{"compound": "monoclinic Pt3Ta", "space_group": "P21/m, monoclinic", "system": "relaxed using the r2SCAN functional, a the shortest axis and c the longest", "method": "r²SCAN + Boltzmann transport with a constant mean free path", "remark": "not checked against measurements", "transverse orbital magnetoresistance Δρ/ρ (averaged over three axes, with field times mean free path at 100 T nm) [%]": 1.7, "transverse orbital magnetoresistance Δρ/ρ (averaged over three axes, with field times mean free path at 1000 T nm) [%]": 47, "longitudinal orbital magnetoresistance Δρ/ρ (averaged over three axes, with field times mean free path at 100 T nm) [%]": 0.78, "longitudinal orbital magnetoresistance Δρ/ρ (averaged over three axes, with field times mean free path at 1000 T nm) [%]": 19}
{"compound": "tetragonal CuSb2Y", "space_group": "P4/nmm, tetragonal", "system": "r2SCAN-relaxed structure", "method": "PBEsol + Boltzmann transport with a constant mean free path", "remark": "not checked against measurements", "transverse orbital magnetoresistance Δρ/ρ (averaged over three axes, with field times mean free path at 100 T nm) [%]": 2.7, "transverse orbital magnetoresistance Δρ/ρ (averaged over three axes, with field times mean free path at 1000 T nm) [%]": 66, "longitudinal orbital magnetoresistance Δρ/ρ (averaged over three axes, with field times mean free path at 100 T nm) [%]": 1.7, "longitudinal orbital magnetoresistance Δρ/ρ (averaged over three axes, with field times mean free path at 1000 T nm) [%]": 29}